DFT results

amorphous InGaZnO4 (cooled at 270 K/ps), O vacancy holding one H (charge 0; as H on metal; the missing O was bonded to 1 In, 1 Ga and 1 Zn; nearest metals Zn at 1.4 Å, Ga at 2.0 Å, In at 3.0 Å, In at 3.2 Å and Ga at 3.3 Å)
functional: r2SCAN
remark: not checked against measurements; a learned potential made the glass; it may ionize in a larger cell; this form is never the stable one in HSE06
standard deviation of the whole ESR pattern from In, Ga and H hyperfine splittings: 346.0 mT
standard deviation of the whole ESR pattern from In, Ga and H hyperfine splittings (without the nucleus that adds most): 131.6 mT
participation ratio of the spin (as a share of a cell of about 170 atoms): 0.054